- SnSiO₄ (Cmmm, orthorhombic), (010)-oriented surface, 16.1 Å thick film: r2SCAN meta-GGA mean distance to the nearest neighbour 1.841 Å, distance between the film's outermost nuclei 15.26 Å, shortest distance between two atoms 1.737 Å
- alpha-PbO2-type GeO2 (Pbcn), (001) surface, 4.8 Å film: PBE0@PBE ionization potential 9.50 eV
- Y2InCu (P4/mmm): rVV10 transverse speed of sound in a polycrystal 2.235 km/s, elastic Debye temperature 255.9 K
- Hf₂ZrSe₄Te₂ (P3m1, trigonal), Se-site I (site 4 of 4), 1 out of 16: DFT-LDA (remark: doubtful: it includes the strain energy of another functional's geometry) substitution energy 0.14 eV
- In₂PN (P4̄m2, tetragonal): r2SCAN meta-GGA elastic Debye temperature 322.0 K
- scheelite lutetium orthovanadate, (001)-oriented surface, 5.5 Å thick film: r2SCAN meta-GGA surface energy 0.83 J/m2
- HfZrN2 (P4/mmm), (110) surface, 9.1 Å film: DFT (PBEsol) (remark: doubtful: it includes the strain energy of another functional's geometry) surface energy 1.76 J/m2
- Be8Cu2MgCd (P-4m2), Pd substituting for Cu, 1 in 8: DFT (PBE) lattice constant a 4.449 Å, lattice constant c 6.309 Å, mean distance from the doped site to its 16 nearest neighbours 2.645 Å, change in volume per atom 0.414 %
- Mo4Se3STe4, sheet: PBE0@PBE (remark: doubtful) electron affinity 3.63 eV
- Li3PS2Se2 (P-421m), (100) surface, 9.2 Å film: DFT (PBE) ionization potential 5.94 eV
- Hf₄PdCd (C2/m, monoclinic), (100)-oriented surface, 11.8 Å thick film: r2SCAN meta-GGA (remark: doubtful: it includes the strain energy of another functional's geometry) surface energy 2.88 J/m2
- HfZrW2N4O4 (Cm): BLYP electron effective mass 0.66 m_e
- BiSbN₂F₂ (C2/c, monoclinic), 2D slab, 2L: B3LYP calculated band gap 3.23 eV
- Si₈C₅Ge₃ (P4̄, tetragonal), neutral C vacancy defect (site 4 of 4), 32-atom supercell, referenced to the pure elements: RPBE (remark: doubtful: it includes the strain energy of another functional's geometry) formation energy 2.40 eV
- Hf₂TiC₃ (Immm, orthorhombic), (001)-oriented surface, 14.3 Å thick film: DFT (PBE) work function 3.39 eV
- GeSi₆ (Cm, monoclinic), Ge-site As (site 2 of 2), 1 out of 6: DFT (PBE) (remark: doubtful: it relaxed to a cell whose proportions differ from the given one's by over 8%) calculated widest gap near the Fermi level 0.587 eV, calculated gap between filled and empty levels 0.000 eV
- HfSnS₂Se₂, 2D slab: DFT (PBE) (remark: doubtful) work function 6.30 eV
- SnGeO₄ (Cmmm, orthorhombic), (100)-oriented surface, 12.9 Å thick film: HSE06@PBE calculated smallest direct gap 2.373 eV
- indium phosphide, (110) thin film, around 8 angstroms thick, outermost indium swapped out for yttrium: DFT (PBE) ionization potential 4.41 eV
- LaYO3 (P3m1), (11-20) surface, 3.8 Å film: HSE06@PBE electron affinity 1.24 eV
- Cd3Se2S (Cmc21): r2SCAN meta-GGA hole mass (harmonic mean over directions) 0.330 m_e
- In₃Ga₂As₅ (Imm2, orthorhombic), (100)-oriented surface, 6.3 Å thick film: PBE0 calculated smallest direct gap 1.828 eV
- Li₂ReCl₆ (R3̄, rhombohedral): MACE-MPA-0+D3(BJ) (machine-learned potential) bulk modulus 16 GPa
- paraguanajuatite (bismuth selenide), 2D slab, layer number N = 1: MACE-MPA-0+D3(BJ) (machine-learned potential) cleavage energy 0.37 J/m2